{"formula": "PKU-5 (Al4B6O15)", "case": "(11-20) surface, ending in O over Al, from the bulk band edges", "xc": "HSE06", "ionization energy [eV]": 9.09}
{"formula": "AgF5Si", "sg": "C2/c", "case": "(110) surface plane, outermost layer 2 F, subsurface Si, from the bulk band edges", "xc": "HSE06", "ionization energy [eV]": 8.91}
{"formula": "Sn3GeO5", "sg": "P21", "case": "(001) surface, ending in half a plane of Sn over Sn, from the bulk band edges", "xc": "HSE06", "ionization energy [eV]": 4.96}
{"formula": "BaCuFO4P", "sg": "P2_12_12_1", "case": "(100) surface plane, outermost layer O, subsurface O, from the bulk band edges", "xc": "r2SCAN", "ionization energy [eV]": 6.31}
{"formula": "Ba2O8Pt3", "sg": "C2/m", "case": "(100) surface plane, outermost layer Ba, subsurface 3 O, from the bulk band edges", "xc": "HSE06", "remark": "The ionisation energy lies outside the usual range, so it may be wrong", "ionization energy [eV]": 2.55}
{"formula": "lithium hexahydroxostannate", "sg": "P2_1/c", "case": "(010) surface plane, outermost layer H, subsurface half a plane of Li2O4H2, H, O and Sn, from the bulk band edges", "xc": "r2SCAN", "ionization energy [eV]": 6.57}
{"formula": "KSrNb2O6F", "sg": "Immm", "case": "(001) surface, ending in K over 2 O, from the bulk band edges", "xc": "HSE06", "ionization energy [eV]": 5.44}
{"formula": "BLiO8S2", "sg": "Pc", "case": "(021) surface plane, outermost layer 2 O (out of 3 O), subsurface half a plane of O and O, from the bulk band edges", "xc": "r2SCAN", "ionization energy [eV]": 9.38}
{"formula": "C2H12N6O6S2Zn", "sg": "Fdd2", "case": "(100) surface plane, outermost layer H, subsurface N (out of NO), 2 H (out of H3N), CNS (out of CNSO), O (out of CNSO), O, H, HN (out of H3N), O (out of NO), H, ZnH2 and NO, from the bulk band edges", "xc": "HSE06", "ionization energy [eV]": 6.70}
{"formula": "hexagonal La(OH)3", "sg": "P63/m", "case": "(10-11) surface, ending in half a plane of H over O, half a plane of H and O, from the bulk band edges", "xc": "r2SCAN", "ionization energy [eV]": 5.37}
{"formula": "BaAg2GeSeS3", "sg": "P1", "case": "(1-11) surface, ending in SeS over BaAg2Ge, from the bulk band edges", "xc": "r2SCAN+rVV10", "ionization energy [eV]": 4.77}
{"formula": "SSeSi", "sg": "P2_1/c", "case": "(100) surface plane, outermost layer Se, subsurface S, from the bulk band edges", "xc": "r2SCAN+rVV10", "ionization energy [eV]": 6.40}
{"formula": "CeHf3O8", "sg": "P-1", "case": "(010) surface plane, outermost layer O, subsurface O and O, from the bulk band edges", "xc": "HSE06", "ionization energy [eV]": 8.05}
{"formula": "LaCrSe3", "sg": "Pnma", "case": "(101) surface, ending in Se over La, from the bulk band edges", "xc": "r2SCAN", "ionization energy [eV]": 5.07}
{"formula": "CsHO5Si2", "sg": "Pnma", "case": "(001) surface plane, outermost layer half a plane of H, subsurface Cs, from the bulk band edges", "xc": "r2SCAN", "ionization energy [eV]": 5.85}
{"formula": "C12H10O2PbS2", "sg": "P2_1/c", "case": "(001) surface plane, outermost layer H, subsurface H (out of HO), half a plane of H2C4, O (out of HO), C and C, from the bulk band edges", "xc": "r2SCAN+rVV10", "ionization energy [eV]": 4.79}
{"formula": "CaO3Sr2", "sg": "P-3m1", "case": "(10-11) surface plane, outermost layer half a plane of Ca, subsurface O, from the bulk band edges", "xc": "r2SCAN", "ionization energy [eV]": 3.46}
{"formula": "HgP2", "sg": "R3m", "case": "(0001) surface plane, outermost layer Hg, subsurface P, from the bulk band edges", "xc": "HSE06", "ionization energy [eV]": 4.81}
{"formula": "CaF6SrV", "sg": "P-31c", "case": "(10-10) surface plane, outermost layer VF2 (out of CaVF2), subsurface 2 F, Ca (out of CaVF2) and 2 F, from the bulk band edges", "xc": "r2SCAN+U", "ionization energy [eV]": 3.36}
{"formula": "TlNO3-III", "sg": "Pnma", "case": "(100) surface, ending in 2 O over N, from the bulk band edges", "xc": "r2SCAN", "ionization energy [eV]": 6.82}
{"formula": "O8P2SrZr", "sg": "P-1", "case": "(011) surface plane, outermost layer O, subsurface 2 O, from the bulk band edges", "xc": "r2SCAN", "ionization energy [eV]": 7.89}
{"formula": "BaPt2S3", "sg": "P4_12_12", "case": "(001) surface plane, outermost layer S (out of BaS3), subsurface 2 Pt, from the bulk band edges", "xc": "HSE06", "ionization energy [eV]": 6.18}
{"formula": "BiCuO3", "sg": "Pnma", "case": "(011) surface plane, outermost layer half a plane of O, subsurface half a plane of Cu, half a plane of O and Bi, from the bulk band edges", "xc": "HSE06", "ionization energy [eV]": 6.98}
{"formula": "Mg2N8Si5", "sg": "Cc", "case": "(001) surface plane, outermost layer Si, subsurface Mg, from the bulk band edges", "xc": "HSE06", "ionization energy [eV]": 6.20}
{"formula": "beta-tellurium(IV) oxide", "sg": "Pbca", "case": "(021) surface plane, outermost layer O, subsurface Te, from the bulk band edges", "xc": "HSE06", "ionization energy [eV]": 6.33}
{"formula": "BiO3Sb", "sg": "Pnnm", "case": "(100) surface plane, outermost layer Bi, subsurface Sb, from the bulk band edges", "xc": "HSE06", "ionization energy [eV]": 5.43}
{"formula": "AgTe2Y", "sg": "P-42_1m", "case": "(100) surface plane, outermost layer Te, subsurface YAg, from the bulk band edges", "xc": "r2SCAN+rVV10", "ionization energy [eV]": 5.65}
{"formula": "S2SeZr", "sg": "P2_1/m", "case": "(001) surface plane, outermost layer 2 S, subsurface Zr, from the bulk band edges", "xc": "HSE06", "ionization energy [eV]": 5.79}
{"formula": "Na2CrO4·4H2O", "sg": "P2_1/c", "case": "(001) surface plane, outermost layer H, subsurface half a plane of Na and O, from the bulk band edges", "xc": "r2SCAN", "ionization energy [eV]": 7.09}
{"formula": "Ba7Ir6O19", "sg": "C2/m", "case": "(201) surface plane, outermost layer BaO, subsurface Ir, from the bulk band edges", "xc": "HSE06", "ionization energy [eV]": 4.49}
{"formula": "B4HoW", "sg": "Pbam", "case": "(100) surface plane, outermost layer B (out of HoWB), subsurface B, HoW (out of HoWB) and B, from the bulk band edges", "xc": "r2SCAN", "remark": "4f levels left out", "ionization energy [eV]": 4.47}
{"formula": "Ge2TeSe", "sg": "Pmc21", "case": "(110) surface, ending in Ge2TeSe over Ge2TeSe, from the bulk band edges", "xc": "HSE06", "ionization energy [eV]": 4.39}